Q: What does DFT (r2SCAN) give for the recoil ejection of S from the surface of (0001)-oriented ruthenium with 1.3 × 10¹⁴ sulfur atoms/cm² added to its bare surface (kick along the outward normal to the S atom, which has 3 S-Ru bonds to the surface and is outermost, 0.76 nm² cell at 0 K)?
A: The mean S-Ru bond length between it and the substrate before the kick is 2.31 Å, the Bader effective charge of the struck sulfur atom before momentum transfer is -0.46 e and the mean Bader charge on the bonded Ru neighbors before the kick is 0.07 e.